[rev-vdW-DF2] GeSe (space group No. 63): conduction-band effective mass = 0.24 m_e
[optB88-vdW] PbGe4 (space group No. 119), +3.6% biaxial strain parallel to (001): density of states N(E) averaged over approximately E_F ± 0.2 eV = 0.178 states/eV per atom, E(ε) − E(0) = 14.75 meV per atom, average in-plane stress (tensile positive) = 2.205 GPa